DFT results

We ran r2SCAN+rVV10 on the band of the O-H stretch of OH bonded to Mg and Si (one mode per cell) at the reacting site after the step O-SiMe3* + MgCp2 → O-Mg(C5H5)* + Si(C5H5)Me3 (earlier: SiMe3(NMe2) binds at O-H and loses NMe2 as HNMe2) on SiO2(101) (α-cristobalite, 4.9 single silanols/nm²) (simulation cell of 1.6 nm²) (remark: not checked against measurements; the product may have lower forms) and found that its IR intensity per cell with the field normal to the surface is 33 km/mol.